Calculations on dicopper tin trisulfide (space group Imm2) (P = 3 GPa) with PET-OMAD-S (machine-learned potential) (remark: without LO-TO splitting) yield a highest phonon wavenumber at q = 0 (without LO–TO splitting) of 357 1/cm.